DFT results

Calculations on La2MnZrS6 (P21/c) with r2SCAN yield an electron effective mass m* of 2.00 m_e.

With r2SCAN+rVV10, we obtain for KLaCdCl6 (P-31c) an electron effective mass m* of 2.20 m_e.